DFT results

SbTe₂I in Pmma, (001) slab, 5.7 Å slab; PBEsol; mean distance to the nearest neighbour: 2.971 Å; distance between the film's outermost nuclei: 3.473 Å; shortest distance between two atoms: 2.774 Å
copper titanium sulfide (CuTi₂S₄) in I4₁/amd, indium substituting for copper (In_{Cu}), 1/4 substitution; PBE (remark: doubtful: it includes the strain energy of another functional's geometry); substitution energy: 0.5 eV